According to GGA-PBEsol, orthorhombic HgRh$_{2}$Ca$_{2}$ (space group Immm) (in the Ca$_{2}$Rh$_{2}$Zn lattice) has a softest optical mode frequency at q = 0 (negative if unstable) of 64.92 cm^-1.

According to MACE-MPA-0 (machine-learned potential), monoclinic Ge$_{5}$S$_{2}$SeTe$_{2}$ (space group C2/m) (remark: without LO-TO splitting) has a highest Γ-point phonon frequency of 175 cm^-1.